DFT results

non-crystalline Si₃N₄ with 4.3 surface NH₂ and 4.3 surface NH per square nanometer, reaction [C6H5S]* + HfCl4 → Cl* + [C6H5S]HfCl3 at a full inhibitor layer of benzenethiol (bound by PhSH + NH2* → C6H5S* + NH3; 3.4 per nm²), lateral cell area 1.16 nm², under 10 Pa of gas; transition-state theory on r2SCAN+rVV10 (remark: not checked against measurements; its edge-sharing tetrahedra may be unusually reactive; one patch of a glass that a learned potential made; the slab has a lower form; with estimated vibrations); lg(r_net / s⁻¹) per site, competing pathways excluded, T = 150 °C: -21.4; lg(r_net / s⁻¹) per site, competing pathways excluded, T = 250 °C: -17.7; lg(r_net / s⁻¹) per site, competing pathways excluded, T = 350 °C: -15.1
the reaction Zn(C2H5)(acac)* → Zn(acac)* + C2H5* on Rh(111), acac: acetylacetonate; rev-vdW-DF2; d(Zn–C) at the transition state for the bond being cleaved: 2.63 angstrom; ν‡ (magnitude of the imaginary frequency, fixed slab): 78 cm^-1; q_ads(TS), net Bader charge: -0.08 e; zero-point energy contribution to the forward activation barrier: -0.02 eV
α-quartz SiO₂, substitutional boron impurity at the silicon site neighboring a substitutional magnesium impurity at the silicon site (BSi–MgSi), charge 0, C1 symmetry, local vibrational mode: the 4th highest of 4, in a phonon gap; r2SCAN (remark: its lab check passed, but had no case like this; may lie within the host's longitudinal optical band); ν_harm: 886 cm^-1; harmonic wavenumber ν̃ after ¹¹B → ¹⁰B isotope substitution of the defect boron atom: 892 cm^-1
TiCl4 adsorbed on fluorinated α-Al2O3(0001), with 5.1 terminal F and 5.1 bridging F per nm², coverage 0.73 per nm², intact; RPBE-D3//r2SCAN+rVV10 (remark: not checked against measurements); ΔE_ads (negative means binding): -0.54 eV
the gas-phase reaction Ru(CH2CHCH2)2(cod) → Ru(cyclo[CH2CH2CHCHCH2CHCHCH])(CH2CHCH2) + CH3CHCH2, cod: 1,5-cyclooctadiene; optB88-vdW//PBE0-D3(BJ) (remark: the same calculation in ωB97M-V missed its lab check on main-group barriers); activation enthalpy at 298 K (one step): 236.9 kJ mol⁻¹
bare anatase TiO₂ (101) slab, ligand transfer O* + Hhfac → O-H* + hfac*, which hands hfac to a top Ti atom (originally bonded to 5 O), surface unit cell of 1.55 nm²; rev-vdW-DF2//r2SCAN+rVV10 (remark: not checked against measurements); reactant adsorption energy before reaction (negative means binding): -0.79 eV; reaction energy referenced to the separated reactants: -0.86 eV; reaction energy (from the separated reactants to the product, in the surface's lowest form found): -1.14 eV
zinc blende Si₀.₅Ge₀.₅ (F4̄3m), zinc interstitial (Znᵢ), ordered alloy, total magnetic moment 0 μB for q = +2 and 1 μB for q = +1; HSE06 (remark: such barriers missed their lab check, and real ones can be far lower); classical barrier for hole capture at charge state +1 (configuration-coordinate diagram): 0.32 eV; Marcus barrier height for hole trapping at the defect with charge +1: 0.36 eV
O diffusion along the Σ13 (31-40)[0001] symmetric tilt grain boundary in hcp Ru; r2SCAN (remark: this method missed its lab check); barrier to interstitial diffusion of O along [0001]: 0.83 eV; barrier to interstitial diffusion of O along [57̄20]: 1.67 eV
a-In-Ga-O (cation ratio In:Ga = 1:1), O atom (bonded to 1 In and 2 Ga; 3.14 Å from the defect) at interstitial H (charge -1; as H on metal; nearest metals Ga at 1.6 Å, Ga at 2.5 Å, Ga at 2.5 Å, In at 2.9 Å and Ga at 3.2 Å); LAK on r2SCAN geometries (remark: such values missed their lab check; a learned potential made the glass; usually not the lowest form at this charge); C_Q (e²qQ/h) of ¹⁷O: 5.76 MHz
antipolar orthorhombic (Pbca) HfO2 with Zr on 75% of the cation sites, with the dopants filling adjacent cation planes in turn, normal to the polar phase's c axis, variable-cell relaxation to zero stress, Zr₂₄Hf₈O₆₄ supercell; PBEsol; minimum pseudocubic lattice parameter: 5.014 angstrom; intermediate pseudocubic lattice parameter: 5.065 angstrom; longest pseudocubic axis: 5.241 angstrom
perovskite CaTiO3, (001) film at +3% biaxial strain, space group Pmn21, pseudocubic axes a ≤ b, single domain at 0 K and fixed strain; r2SCAN+rVV10 with PBEsol's Born charges and ε∞ (remark: this method missed its lab check; the cell is polar, so this may be a frozen ferroelectric's response; r2SCAN+rVV10 overestimates undoped CaTiO3's permittivity); minimum principal static relative permittivity: 36.1; second-largest eigenvalue of the total (electronic + ionic) dielectric tensor: 53.7; maximum static dielectric eigenvalue ε_max: 56.9
Ir(111)-(2×2) with 0.25 ML of O in fcc sites, surface Ir atom (bonded to O and 9 Ir, and to N of the adsorbate; 1.0 Å below the adsorbate-free surface's top heavy atom) beside intact adsorbed NH2, 0.98 nm⁻² coverage; PBEsol ΔSCF on r2SCAN+rVV10 geometries; binding energy Eb of the iridium 4f7/2 level with respect to the Fermi energy after calibration to one experimental line: 60.95 eV; Ir 4f7/2 BE shift from the substrate signal: 0.14 eV
zirconium-doped tetragonal HfO₂ (P42/nmc) at 25% cation substitution, dopants stacked in consecutive adjacent cation planes normal to the polar structure's c axis, variable-cell relaxation to zero stress, Hf₂₄Zr₈O₆₄ supercell; r2SCAN+rVV10 (remark: not checked against measurements); K_VRH: 206 GPa; VRH shear modulus: 75 GPa
reaction Al(CH2CHCH2)(N(CH3)2)2* → Al(CH2CHCH2)(N(CH3)2)* + N(CH3)2* on Al/Rh-terminated RhAl(110); harmonic transition-state theory on optB88-vdW//rev-vdW-DF2 (remark: the same calculation in rev-vdW-DF2 missed its lab check on barriers); log10 kf(200 °C) in s⁻¹: 5.0; log10 kf(300 °C) in s⁻¹: 6.6; log10 kf(400 °C) in s⁻¹: 7.7; log10 of the backward rate constant in site⁻¹ s⁻¹ at 300 °C and unit coverages: 8.1; base-10 logarithm of the reactive sticking coefficient at 300 °C: 0.0
low-density a-InGaZnO₄ (ρ = 4.75 g/cm³), O atom (bonded to 1 Ga and 2 Zn at 1.83 to 2.02 Å), melt-quench model no. 6, without defects; HSE06 on r2SCAN geometries (remark: such values missed their lab check; a learned potential made the glass); C_Q (e²qQ/h) of ¹⁷O: 4.68 MHz
the reaction MoO2I2* + Si* → MoO2I* + SiI* on Mo(110); harmonic transition-state theory on RPBE//rev-vdW-DF2; lg(kf/s⁻¹) at 200 °C, site-normalised, unit coverages: 0.5; lg(kf/s⁻¹) at 300 °C, site-normalised, unit coverages: 2.7; lg(kf/s⁻¹) at 400 °C, site-normalised, unit coverages: 4.3
bixbyite Sc₂O₃, substitutional aluminum impurity at the scandium site (AlSc), ground-state configuration in each charge state; HSE06 (remark: not checked against measurements); lowest eigenvalue of the elastic dipole tensor in charge state 0 (positive for lattice expansion): -10.0 eV; intermediate principal elastic dipole component, charge 0 (sign convention: positive = expansive): -10.0 eV; largest principal value of the elastic dipole tensor in charge state 0 (positive for lattice expansion): -8.2 eV
Li–Re pair (neutral atoms, isolated), lowest electronic state found, relative to the separated-atom limit; scalar-relativistic MP2 (remark: not checked against measurements; lacks spin-orbit coupling, which matters here); pair interaction energy at an interatomic distance of 1.3 Å: 8.322 eV; pair interaction energy at an interatomic distance of 1.4 Å: 6.095 eV; pair interaction energy at an interatomic distance of 1.5 Å: 4.700 eV; pair interaction energy at an interatomic distance of 1.6 Å: 3.536 eV; pair interaction energy at an interatomic distance of 1.8 Å: 1.838 eV; pair interaction energy at an interatomic distance of 2 Å: 0.748 eV
gaseous bis(acetylacetonato)nickel (Ni(acac)2), C atom (bonded to H and 2 C; one of 2 alike), gas phase, single molecule; r2SCAN+rVV10; internuclear distance of the carbon-hydrogen bond: 1.08 angstrom; r(C-C): 1.39 angstrom
RuAl (Pm-3m), Pt migration by the vacancy mechanism, on Ru's site, paired with a vacancy of Ru; optB86b-vdW on r2SCAN geometries (remark: not checked against measurements); solute–vacancy binding energy (positive = attractive): 0.12 eV
a-Ga-Zn-O (cation ratio Ga:Zn = 1:5), Zn atom (bonded to 3 O; 3.83 Å from the defect) at an O vacancy (charge 0; the missing O was bonded to 4 Zn; nearest metals Zn at 1.6 Å, Zn at 1.7 Å, Zn at 1.7 Å, Zn at 1.9 Å and Zn at 3.7 Å); r2SCAN (remark: such values missed their lab check; a learned potential made the glass); nuclear quadrupole coupling constant C_Q of ⁶⁷Zn: 58.7 MHz; asymmetry ηQ of the quadrupole coupling tensor: 0.29
gaseous [InCl2(OtBu)]2; PBE0-D3(BJ); In-Cl internuclear separation (center-ligand): 2.317 angstrom; In-O internuclear separation (center-ligand): 2.102 angstrom; IAO charge on the central In: 1.08 e; central-atom In charge from Bader charge analysis: 1.78 e; interatomic distance between the two central atoms: 3.291 angstrom
rutile TiO2 with 1 Mg for Ti and 1 O vacancy in 8 formula units, lowest arrangement found, (110) film clamped to the lattice of MoO2, space group P1, the ideal rutile cell's axes a ≤ b; LDA (remark: not checked against measurements; for one orientation of the dopants; undoped rutile TiO2 comes out much too soft; includes local shifts around the defects); mean Ti polar displacement ⟨ua⟩: 0.023 angstrom; average Ti polar off-centering along b: 0.020 angstrom; mean Ti polar displacement along the c axis: 0.073 angstrom
molybdenite (MoS₂) (P6₃/mmc), substitutional yttrium impurity at the molybdenum site (YMo), atoms exchanged with reservoirs of the pure elements; r2SCAN+rVV10 with HSE06 band edges (remark: not checked against measurements); defect formation enthalpy with the Fermi energy at midgap: 0.27 eV; favoured charge state with the Fermi energy at the middle of the band gap: -1 e
gaseous AsClBr, name: bromochloroarsenic; binary-encounter-Bethe (BEB) theory on Hartree-Fock orbitals with an ωB97M-V threshold (remark: not checked against measurements); total EI cross section (70 eV): 10.7 Å²; total EI cross section (100 eV): 10.0 Å²; total EI cross section (200 eV): 7.49 Å²; total EI cross section (500 eV): 4.19 Å²; total EI cross section (1000 eV): 2.49 Å²
TaSi₂ (P6₂22), substitutional germanium impurity at the tantalum site (GeTa); RPBE on r2SCAN geometries (remark: not checked against measurements); solution energy of Ge relative to bulk Ge and bulk Ta: 4.59 eV
Gd,Ce-codoped t-ZrO₂ (P42/nmc) with 12.5% Gd and 6.25% Ce on the cation sublattice and 3.12% of O sites vacant for charge compensation, 0 GPa, Zr₂₆Gd₄Ce₂O₆₂ quasirandom supercell, single configuration; r2SCAN (remark: not checked against measurements; the tetragonal cell has distorted in this method; 4f levels left out); calculated bandgap energy (counting any defect levels): 2.14 eV
Pt(PF3)4 adsorbed on bare Cu(111), coverage 1.14 per nm², intact; rev-vdW-DF2 (remark: at best metastable, as a reacted form is lower in r2SCAN+rVV10); shortest adsorbate–surface P–Cu distance: 2.30 angstrom
Cl in place of one Si atom in the top plane of the Si-terminated NiSi2(111) surface, Cl relaxes off the site; rev-vdW-DF2 (remark: metastable, as the impurity lies lower away from the site); height of Cl relative to the top atomic plane of the clean surface: 0.88 angstrom; Cl off-centering distance: 1.06 angstrom; minimum Cl–Ni interatomic distance: 2.46 angstrom; minimum Cl–Si interatomic distance: 2.90 angstrom; Bader effective charge of Cl: -0.51 e; maximum relaxation distance of any host atom: 0.16 angstrom
Si(111) surface whose outermost atoms are each bonded to one terminal H, ordered monolayer of the alkyne C8H6 (Si-H* + R-C≡CH → Si-CH=CHR*, R = phenyl); optB88-vdW on rev-vdW-DF2 geometries (remark: not checked against measurements; a small difference, which magnifies errors); energy change per molecule added on taking the packing density from 3.13 to 3.91 per nm² (negative if energy is released): -3.1 eV; energy change per molecule added on taking the packing density from 3.91 to 5.21 per nm² (negative if energy is released): -2.0 eV
additional F atom in a-Ru₅₀Ta₅₀, in one cell, at the highest saddle of the easiest endless path, with nearby atoms Ta 2.08, Ta 2.08, Ta 2.17, Ta 2.57, Ta 2.63 Å away, without zero-point energy; PBEsol on rescaled r2SCAN geometries (remark: not checked against measurements; for H in metallic glasses such barriers are mostly above the measured ones; a learned potential made the glass); activation energy Qp for permeation from gaseous F₂ on a per-atom basis: -0.20 eV; activation energy for diffusion Qd: 1.39 eV
gas-phase dissociation AlMe2(CF3) → AlMe2 + CF3; CCSD(T)//ωB97X-D3(BJ) (remark: not checked against measurements); bond dissociation energy at 0 K: 3.60 eV